With HISS, we obtain for amorphous gallium zinc oxide (1:1 Ga:Zn) with one O replaced by Cl (O site originally coordinated by two Ga at 1.92 and 1.96 Å and two Zn at 2.00 and 2.21 Å) (remark: a learned potential made the glass; not checked against measurements; one site in one model) a Fermi level, counted upwards from the conduction band minimum, at which the ion takes two electrons and parts into a neutral O vacancy and a distant ion (charge +1) of 0.51 eV.
With CCSD(T)//ωB97X-D3(BJ), we obtain for the gas-phase ligand-exchange reaction WH3F3 + BH3 → WH4F2 + BH2F (remark: not checked against measurements) a molar reaction enthalpy Δ_rH at T = 298 K of -26.6 kJ mol⁻¹.
Calculations on a single Zn adatom on bare C54-TiSi2(001) (including any reaction with the surface) with RPBE (remark: the same calculation in r2SCAN+rVV10 missed its lab check; may include a change of the surface itself; it reacts with the surface, and a lower structure may well be missing; the thin slab distorts; the surface is metastable, as it has a lower form) yield an E_bind vs. free atom (> 0 if bound) of 0.74 eV.
With optB86b-vdW on r2SCAN geometries, we obtain for cadmium at the carbon position in hexagonal Ti3SiC2 (#194) (remark: not checked against measurements) a defect formation energy of dissolved Cd, carbon chemical potential from diamond, Cd from its bulk of 7.16 eV.
With DFT-r2SCAN, we obtain for the S knock-on in WS2 (2H structure, 3-fold W coordination, 150 atoms per simulation cell, 0 K, r2SCAN+rVV10 lattice, initial velocity ≈3° from [10-10] and 65° from one of the atom's outgoing bond vectors, along a line missing the W 3.7 Å ahead by 1.4 Å, single 24.8 eV recoil event) (remark: not checked against measurements; may be off, as a trajectory didn't conserve energy well) a maximum potential energy along the trajectory relative to the perfect crystal of 20.14 eV.
With DFT-HSE06, we obtain for Ge on Si's site next to a vacancy of Si in 4H-SiC (P63mc) (on the hexagonal site of Si and the hexagonal site of Si, net spin 3 μB at charge -1 and 2 μB at charge -2, in a metastable form at charge -2) (remark: the spin is unsure; the pair isn't bound at some charges; such values missed their lab check) a lattice relaxation energy in charge state -1, starting from the relaxed structure of charge state -2 of 0.35 eV, a Huang–Rhys factor S for relaxation in charge state -1 from the geometry of charge state -2 of 5.2, an effective phonon energy ħΩ in charge state -1, along the -1/-2 configuration coordinate of 58 meV, a lattice relaxation energy in charge state -2, starting from the relaxed structure of charge state -1 of 0.35 eV, a Huang–Rhys factor S for relaxation in charge state -2 from the geometry of charge state -1 of 5.0 and an effective phonon energy ħΩ in charge state -2, along the -1/-2 configuration coordinate of 61 meV.
Calculations on the reaction of HCl with Al(OH)F(H2O)–NHAl(OH)2(H2O) (model compound for AlN) that cleaves the Al–N linkage in aqueous solution (extra explicit H2O: 3, etchant: 1 mol/L, preassociated, pathway: metal binds incoming ligand first) with ωB97M-V/SMD//B3LYP-D4 (remark: this method missed its lab check; includes the metal's uptake of water; the metal may hold too few waters; forms with a further bridge, which can be much lower, were left out) yield a reactant complex (RC) electronic energy relative to infinitely separated reactants of -136.7 kJ mol⁻¹, an electronic energy of the first transition state (Al-Cl bond formation) relative to the separated reactants of -88.5 kJ mol⁻¹, an electronic energy, with respect to the isolated reactants, of the intermediate with the bond unbroken and a new group other than H2O bound to the metal centre of -113.1 kJ mol⁻¹, a relative electronic energy of transition state 2 (Al-N scission and H transfer, separated reactants as zero) of -41.0 kJ mol⁻¹ and a product complex (PC) electronic energy relative to infinitely separated reactants of -155.5 kJ mol⁻¹.
With DFT-HSE06, we obtain for an O vacancy with 2 N in place of 2 O beside it near the interface of orthorhombic Hf0.5Zr0.5O2(100) on amorphous SiO2 (0.3 Å deep in the o-phase Hf0.5Zr0.5O2, relative to interface 1) (remark: one site in one model; a metastable level; the defect moves or rebonds away from this site; includes a wider rearrangement of the stack; this method missed its lab check) a Fermi energy, from the orthorhombic Hf0.5Zr0.5O2 VBM, at which charge states +2 and +1 are equally stable of 1.90 eV and a Fermi energy, from the orthorhombic Hf0.5Zr0.5O2 VBM, at which charge states +1 and 0 are equally stable of 1.68 eV.